compound & space group & case & functional & remark & formation energy [eV per atom] & experiment \\
\hline
Fe$_3$Ni & Pm-3n & - & PBEsol & - & 0.0 & - \\
EuAuAg & C2/m & - & PBEsol & - & -0.6 & - \\
Be$_2$GeSiSb$_4$ & I-4 & - & HSE06 & doubtful: it includes the strain energy of another functional's geometry & 0.0 & - \\
BaMgAg$_2$Ta$_2$O$_8$ & P-3 & - & LDA & doubtful: it includes the strain energy of another functional's geometry & -2.6 & - \\
Cd$_2$Si$_2$Sb$_3$P & C2 & - & HSE06 & doubtful: it includes the strain energy of another functional's geometry & 0.0 & - \\
Ba$_2$CdBi$_2$ & Cmc2$_1$ & - & r2SCAN & - & -1.0 & - \\
Ti6CoAg & I4/mmm & - & PET-OMat-S (machine-learned potential) & - & 0.0 & - \\
ZrCdAl$_2$ & P4/mmm & - & MACE-MPA-0 (machine-learned potential) & - & -0.3 & - \\
MnPd$_2$Ga & Fm-3m & - & AM05 & doubtful: it includes the strain energy of another functional's geometry & -0.4 & formation enthalpy -218 kJ/mol, or -0.565 eV/atom (L21) \\
ScMn$_2$ & Fd-3m & - & PET-OMat-S (machine-learned potential) & - & -0.2 & - \\
PtNi$_3$Ge$_2$Si$_2$ & Pm & - & r2SCAN & - & -0.4 & - \\
Pt$_5$Cu & P-62m & - & PBEsol & - & 0.0 & - \\
SrCaTeO$_5$ & Cm & - & WC & doubtful: it includes the strain energy of another functional's geometry & -2.2 & - \\
MgNi$_2$Al & P6$_3$/mmc & - & PBEsol & - & -0.3 & - \\
MnFe$_2$Co & I4/mmm & - & HSE06 & doubtful: it relaxed to a cell whose proportions differ from the given one's by over 8% & 0.0 & - \\
HgSiS & P3m1 & - & PBEsol & doubtful: it includes the strain energy of another functional's geometry & -0.1 & - \\
Hf$_2$ZrSn$_2$Se$_{10}$ & P-3m1 & - & PET-MAD-S 1.6+D3(BJ) (machine-learned potential) & - & -1.1 & - \\
Mg$_2$Y$_6$N & Fm-3m & - & PET-MAD-S 1.6 (machine-learned potential) & - & -0.5 & - \\
CClN & Imm2 & - & r2SCAN+D3(BJ) & - & 0.3 & - \\
NaHgPbSb & F-43m & - & HSE06 & doubtful: it includes the strain energy of another functional's geometry & -0.2 & - \\
Hf$_3$Ru$_2$Ni & I4/mmm & I4/mmm order with 56% unlike pairs & MS0 & doubtful: it includes the strain energy of another functional's geometry & -0.7 & - \\
NaBi2S3F & P21/m & - & PBEsol+D3 & - & -1.2 & - \\
BaRhCoSnSi & Imm2 & - & PBEsol & - & -0.5 & - \\
Mn$_4$VFeTi$_2$N$_2$ & I4/mmm & - & PET-OMat-S (machine-learned potential) & - & -0.4 & - \\